We ran RPBE on diffusion of the pair of substitutional P and a vacancy on Ni sites in bulk MnP-type NiSi (remark: not checked against measurements; the defect's lowest form includes an antisite, and might come apart) and found that its migration energy barrier is 2.04 eV.

We ran r2SCAN ΔSCF on r2SCAN+rVV10 geometries on an N atom (in a molecule with no bond to the surface; bonded to 2 C and Si; accepting an H bond from O) of intact adsorbed SiMe3(NEt2) on hydroxyl-covered (0001) face of alpha-Al$_{2}$O$_{3}$ bearing 15.3 bridged OH groups per square nanometre (coverage 0.73 per nm²) (remark: its lab check passed, but had no case like this) and found that its N 1s binding energy (referenced to the vacuum level of the adsorbate-free surface, calibrated to one measured line) is 402.82 eV.

We ran r²SCAN on Ta-site Au (Au$_\text{Ta}$) in ferroelectric LiTaO$_{3}$ and found that its gold Bader net charge at a total defect charge of -4 is 0.46 e.

When the band of the O-H stretch of OH bonded to Si (2 modes per cell) at the reacting site after the step O-H* + O-HfBr3* → (O)2HfBr2* + HBr (earlier: HfBr4 binds at O-H and loses Br as HBr) on amorphous SiO2 with 4.1 OH per nm² (1.5 nm² cell) is calculated with rev-vdW-DF2 (remark: not checked against measurements; one small patch, and a learned potential made the glass; the product may have lower forms), the infrared band strength per cell for out-of-plane polarisation is 28 km/mol.

We ran r2SCAN+rVV10 with HSE06 band edges on interstitial Pd in zinc-blende GaSb in F-43m (in the growth that favours it most, with chemical potentials relative to the elements of -0.97 eV for Pd) (remark: an unsure finite-size correction; a lower state may be missing; not checked against measurements) and found that its formation energy at the VBM for charge state +2 is 1.83 eV, its formation energy at the VBM for charge state 0 is 1.56 eV and its ΔH$_{f}$ (E$_{F}$ = E$_{VBM}$ + E$_{g}$/2) is 1.56 eV.

We ran HSE06 ΔSCF on r2SCAN+rVV10 geometries on a surface Zn atom (bonded to 3 O, and to Br of the adsorbate; level with the adsorbate-free surface's top heavy atom; Zn-O 1.89 to 1.99 Å, Zn-adsorbate Br 2.59 Å) beside reacted HBr (split into Br (on Zn) and H (on O)) on clean wurtzite ZnO(10-10) (coverage 0.75 per nm²) (remark: its lab check passed, but had no case like this; other products may be lower) and found that its Zn 2p3/2 BE shift from the substrate signal is 0.34 eV.

When an O vacancy with added N near the interface of Al2O3 on Ga-terminated GaAs(001) (0.1 Å into the amorphous Al2O3 from interface 1, the upper cation-terminated (001) face of GaAs against Al2O3) is calculated with HSE (remark: one site in one model; includes a wider rearrangement of the stack; a lower structure may be missing; not checked against measurements), the E$_{b}$ vs. free N atom (E$_{F}$ = E$_{V}$ of GaAs, positive when bound) is 2.39 eV, the energy gain on capture of a neutral N atom from vacuum (Fermi level at the centre of the GaAs gap, positive if exothermic) is 4.23 eV and the binding energy relative to an isolated N atom with the Fermi level at the conduction band minimum of GaAs (positive = bound) is 6.11 eV.

When the reaction Si3H8* + Cl* → SiH3SiH2SiH2* + HCl* on Ni-terminated δ-Ni2Si(100) (axes b < a < c) precovered with 5.7 Cl per nm² (1.05 nm² cell) is calculated with r2SCAN+rVV10//rev-vdW-DF2 (remark: the same calculation in rev-vdW-DF2 missed its lab check on clean surfaces' barriers; an adsorbed state may be short-lived; an adsorbate has partly split; the barrier may be too high, as the path starts above the reactants' lowest state; the layer rearranges into a higher form than its reference, and a lower one may exist; close to its periodic image, so may depend on the cell's size), the E$_{TS}$ − E(separately adsorbed products) is 1.80 eV.

We ran rev-vdW-DF2 on a bilayer of BiTeCl (Te-Bi-Cl from the bottom) on BiTeCl (Cl-Bi-Te from the bottom) in AcB AcB stacking (sites lettered from the bottom, anions in capitals) (remark: not checked against measurements) and found that its E$_{VBM}$ − E$_{vac}$ (top side) is -6.514 eV and its E$_{C}$ − E$_{vac}$,top is -5.302 eV.

When an ordered monolayer of the thiol C12H23F3S (R-SH → RS* + H*, R = 12,12,12-trifluorododecyl, H* on a surface anion) on bare GaN(10-10) surface is calculated with optB88-vdW on rev-vdW-DF2 geometries (remark: this kind of calculation missed its lab check), the molecular areal density of lowest energy per molecule (candidates 2.43, 3.04 and 4.06) is 3.04 molecules/nm².

When the reaction Al(Me-amd)(C2H5)2* → Al(Me-amd)(C2H5)* + C2H5* on Al/Cu-terminated η2-CuAl(001) (axes b < c < a) (Me-amd: N,N'-dimethylacetamidinate) is calculated with rev-vdW-DF2 (remark: this method puts whole depositions too far uphill), the energy change of the surface reaction, each species adsorbed on its own is -0.98 eV.

We ran r2SCAN+rVV10//rev-vdW-DF2 on the reaction 2 Ni(iPr-dad)2(g) + 3 AlH3(N(CH3)3)(g) → Ni2Al3(s) + 3 N(CH3)3(g) + 32/3 CH3CCH(g) + 19/6 H2(g) + 8 NH3(g) (iPr-dad: 1,4-diisopropyl-1,4-diazabutadiene) (remark: this method missed its lab check, putting depositions too far uphill) and found that its reaction energy (electronic) is 17.81 eV, its reaction free energy at 200 °C with each gas at 1 bar is 0.99 eV, its reaction free energy at 300 °C with each gas at 1 bar is -2.24 eV and its reaction free energy at 400 °C with each gas at 1 bar is -5.45 eV.

We ran rev-vdW-DF2 on r2SCAN+rVV10 geometries on the reaction C=C + NH3 → C(NH2)-CH of one molecule with one C=C bond in amorphous hydrogenated carbon (a-C:H) containing 36 at.% hydrogen (C$_{96}$H$_{54}$ model) (at one 1.36 Å bond picked for a low transition state, with the attacked C bonded to 3 C, and the double bond's other C to 3 C at angles of 117° and 124° to the bond) (remark: barely checked against measurements; the glass is a bond-switching model; probably about 0.2 eV too low, to judge by coupled cluster on molecules) and found that its ΔE‡ (relative to the separated gas molecule and glass) is 1.66 eV and its ΔE‡ relative to the molecule's lowest minimum beside the bond is 1.02 eV.

When silicon–carbon bond scission by the HF$_{2}$⁻ ion in water for SiC or SiCO modeled as the cluster SiF$_{3}$-C(SiH$_{3}$)$_{3}$ (3 further explicit waters, etchant at 1 mol/L, associative path) is calculated with ωB97M-V/C-PCM//B3LYP-D4 (remark: this method missed its lab check; no saddle was found, so a constrained structure stands in for it), the relative Gibbs energy of TS1 (Si-F formation, 25 °C, separated reactants taken as zero) is 42.4 kJ mol⁻¹ and the Gibbs energy of the third transition state relative to the separated reactants (Si-C breaks, 25 °C) is 95.7 kJ/mol.

We ran HSE06 on r2SCAN geometries on an O atom (bonded to 4 Ga; to 3 Ga without the defect; 3.81 Å from the defect) at an O vacancy holding one H (charge -1; as H on metal; the missing O was bonded to 1 In, 1 Ga and 2 Zn; nearest metals Zn at 1.9 Å, Zn at 2.0 Å, Ga at 2.2 Å, In at 2.2 Å and Ga at 3.4 Å) in a-In–Ga–Zn–O with cation ratio In:Ga:Zn = 1:4:1 (remark: such values missed their lab check; a learned potential made the glass; metals trap two of the electrons, and in HSE06 such forms are almost never as stable as charge +1; includes a lasting rearrangement of the glass) and found that its C_Q(¹⁷O) is -4.85 MHz.

When the recoil ejection of MoBr from the surface of initially clean Mo(110) with 3.6 Br atoms added per nm² (kick along the outward normal to the group MoBr as a whole with ligands that it shared with its neighbours, which has 10 Mo-Mo and 2 Br-Mo bonds to the surface and whose Mo lies 2.07 Å below the highest atom, 0.84 nm² cell at 0 K) is calculated with r2SCAN molecular dynamics (remark: not checked against measurements), the outward translational energy of desorbed MoBr (estimated, 9.744 eV recoil) is 0.08 eV, the outward translational energy of desorbed MoBr (estimated, 10.28 eV recoil) is 0.58 eV and the outward translational energy of desorbed MoBr (estimated, 11.98 eV recoil) is 2.40 eV.

When Zr-site Au (Au$_\text{Zr}$) in monoclinic ZrO$_{2}$ (charge -2, spin 1/2, about C1 symmetry, nucleus: O with 1 Au at 2.09 Å and 3 Zr at 2.09 to 2.24 Å, 2.09 Å from the atom with the most spin) is calculated with PBEsol on HSE06 geometries, the ¹⁷O isotropic hyperfine coupling constant is -43.8 MHz, the axial component of the ¹⁷O hyperfine tensor, (A∥ − A$_{iso}$)/2 is -12.5 MHz, the ¹⁷O NQCC is -3.14 MHz and the Voronoi atomic spin population ρ is 0.081 electrons.

When the reaction Ru(CH3NC(CH3)NCH2)(Me-amd)* → Ru(Me-amd)* + CH3NC(CH3)NCH2* on Ru(10-15) (Me-amd: N,N'-dimethylacetamidinate) is calculated with RPBE//rev-vdW-DF2 (remark: this method puts whole depositions too far uphill), the energy change of the surface reaction, each species adsorbed on its own is -0.66 eV.

We ran G0W0@ωB97X-D3(BJ)//ωB97X-D3(BJ) on gaseous Te(NMe2)(OH) (name: (dimethylamido)(hydroxo)tellurium) (remark: not checked against measurements) and found that its BE of occupied level 2 (levels counted from the highest, degeneracies grouped) is 9.1 eV, its BE of occupied level 3 (levels counted from the highest, degeneracies grouped) is 11.0 eV, its BE of occupied level 4 (levels counted from the highest, degeneracies grouped) is 12.3 eV, its BE of occupied level 5 (levels counted from the highest, degeneracies grouped) is 12.9 eV, its BE of occupied level 6 (levels counted from the highest, degeneracies grouped) is 13.4 eV and its BE of occupied level 7 (levels counted from the highest, degeneracies grouped) is 14.1 eV.

We ran ωB97M-V//r2SCAN+rVV10 on the reaction Sr(NMe2)* + F* + Ga(NMe2)3(g) → Sr(NMe2)2* + GaF(NMe2)2(g) at a top Sr atom (originally bonded to 7 F) on (111) SrF$_{2}$ surface (1.29 nm² cell) (remark: not checked against measurements) and found that its energy change on ligand uptake is 1.48 eV.

When the P–P complex (P$_\text{In}$–P$_\text{In}$) in zinc-blende InP (charge -2, C1 symmetry, local vibrational mode: the 5th highest of 10 found about its light atoms) is calculated with r²SCAN (remark: further local modes may be missing), the fractional contribution to the mode kinetic energy from one P neighbor 2.25 Å from the defect's P is 0.34, the fraction of the mode's kinetic energy on the other of the two defect P atoms is 0.24, the fractional contribution to the mode kinetic energy from one P neighbor 2.23 Å from the defect's P is 0.14, the fractional contribution to the mode kinetic energy from one P neighbor 2.17 Å from the defect's P is 0.08, the fractional contribution to the mode kinetic energy from one P neighbor 2.22 Å from the defect's P is 0.07 and the mode kinetic energy fraction on one of the two defect P atoms is 0.07.

When the reaction Hf* + 4 F* + 3 CH3OH(g) → Hf vacancy + HfF(OCH3)3(g) + 3 HF(g) at a top Hf atom (originally bonded to 6 F) on HfF$_{4}$ in the amorphous phase (1.39 nm² cell) is calculated with ωB97M-V//r2SCAN+rVV10 (remark: r2SCAN+rVV10 missed its lab check on which materials etch; one site of one small amorphous model), the overall ΔE per removed atom is 4.29 eV.

When H$_{2}$O$_{2}$-mediated Zr–O bond scission in the ZrO$_{2}$ model cluster Zr(OH)$_{2}$F-OZr(OH)$_{3}$ in water without cleavage of the etchant's O–O bond (3 further explicit waters, etchant at 1 mol/L, a path on which the metal first binds the new group) is calculated with ωB97M-V/SMD//B3LYP-D4 (remark: this method missed its lab check; includes the metal's uptake of water; the metal may hold too few waters; forms with a further bridge, which can be much lower, were left out), the ΔG‡ of TS4 measured from the separated reactants at 25 °C (step with 2 H transfers) is -57.9 kJ mol⁻¹, the Gibbs energy of the fourth intermediate relative to the separated reactants, with the bond whole and a new group other than water on the metal, 25 °C is -115.3 kJ mol⁻¹, the Gibbs energy at 25 °C of the fifth transition state, in which the zirconium–oxygen bond breaks, measured from the separate reactants is -58.1 kJ mol⁻¹ and the relative free energy of the product complex (PC) at 25 °C, with the sum of the isolated reactants set to zero is -80.1 kJ mol⁻¹.

When a single Re adatom on the W(100) surface is calculated with GGA-PBEsol (remark: the same calculation in r2SCAN+rVV10 missed its lab check on barriers), the hopping diffusion barrier E$_{hop}$ along the lowest-barrier direction is 2.464 eV, the hopping diffusion barrier E$_{hop}$ along the next-easiest direction after the easiest is 2.608 eV and the barrier for replacement of a surface-layer atom by the adatom (exchange process) is 1.835 eV.

We ran B2GP-PLYP-D3(BJ)//ωB97X-D3(BJ) on the gas-phase dissociative electron attachment e⁻ + Te(NH2)(NEt2) → Te(NH2) + NEt2⁻ (remark: not checked against measurements) and found that its thermochemical threshold at 0 K is 1.17 eV.

We ran ωB97M-V/SMD//B3LYP-D4 on Int-2 in the breaking of the silicon–nitrogen bond of Si(NH$_{2}$)F$_{2}$–NHSiH$_{3}$ (cluster model for silicon nitride) by aqueous H$_{3}$PO$_{4}$ with H$_{3}$O⁺ (3 further explicit waters, etchant at 1 mol/L, its parts already together, associative path; at this point: adduct) and found that its Wiberg bond index (WBI) for the Si-N bond to the departing group is 0.50, its intrinsic atomic orbital (IAO) charge on the Si center is 1.97 e, its IAO charge on the leaving N is -0.93 e and its Si-O Wiberg bond order (new bond) is 0.67.

When the aqueous cleavage of the Zn-O bond of Zn(OH)(H2O)2-OZn(OH)(H2O)2 (a cluster model of an oxide of In, Ga, Zn or Sn, such as IGZO or ITO) by Cl⁻ (3 further explicit waters, etchant at 1 mol/L, a path on which the metal first binds the new group) is calculated with ωB97M-V/SMD//B3LYP-D4 (remark: this method missed its lab check; the metal has fewer neighbors than in many solids, so may react far more easily than its film; the metal may hold too few waters; ωB97M-V's barriers on metals are below measured ones; forms with a further bridge, which can be much lower, were left out), the Gibbs free energy barrier at 25 °C (largest rise from the reactants or any preceding minimum) is 42.2 kJ mol⁻¹ and the log10 of the per-bond transition state theory rate in s⁻¹ at 25 °C in 1 M etchant is 5.4.

When brittle cleavage along a (111) sheet of In solutes occupying Rh lattice sites in Rh in Fm-3m (4.0 In per nm² or 1 per 4 primitive cells of the plane, neutral cell, cut between atomic planes 2.19 Å apart) is calculated with RPBE on rescaled r2SCAN geometries (remark: not checked against measurements; may be of another magnetic state), the rigid ΔW$_{sep}$ per In atom (doped minus pure crystal) is -0.75 eV, the maximum traction under rigid separation (estimated at the r2SCAN peak-traction opening) is 26.0 GPa and the estimated change in peak cohesive stress (σ$_{max}$ − σ$_{max}$,pure)/σ$_{max}$,pure at the r2SCAN peak-traction opening is -12.8 %.

When the reaction CHCHC* → CHC* + CH* on Si-terminated Mo5Si3(110) is calculated with r2SCAN+rVV10//rev-vdW-DF2 (remark: the same calculation in rev-vdW-DF2 missed its lab check), the E$_{TS}$ − E$_{IS}$, with the adsorbed reactant as initial state is 0.85 eV.

When an Al atom (bonded to 3 C, and to O of the surface) of intact adsorbed AlMe3 on β-Si$_{3}$N$_{4}$(0001) surface with 6.0 OH and 6.0 NH groups per nm² (coverage 0.67 per nm²) is calculated with HSE06 ΔSCF on r2SCAN+rVV10 geometries (remark: not checked against measurements; the surface is metastable, as it has a lower form), the XPS chemical shift of Al 2p3/2 with respect to Al bound to 3 C in gaseous trimethylaluminium is -1.48 eV.

When polar orthorhombic Hf$_{0.5}$Zr$_{0.5}$O$_{2}$ (space group Pca2_1) with 12.5% of the cations replaced by Al and 6.25% by Mo (stress-free, one quasi-random Hf13Zr13Al4Mo2O64 cell) is calculated with r²SCAN, the direction-averaged clamped-strain static permittivity is 28.8, the κ along the long axis a (static, fixed strain) is 20.1, the ε$_{b}$ at fixed strain (static) is 32.2 and the polar-axis (c) static dielectric constant, strain-clamped is 34.1.

When Br in place of one Al atom 5.7 Å below the Al-terminated NiAl(100) surface is calculated with r2SCAN+rVV10 on rescaled rev-vdW-DF2 geometries (remark: the same calculation in rev-vdW-DF2 missed its lab check on pure metals; the clean slab may be magnetic), the E$_{f}$(Br_Al) vs. HBr(g) − 0.5 H$_{2}$(g) and solid Al is 5.10 eV.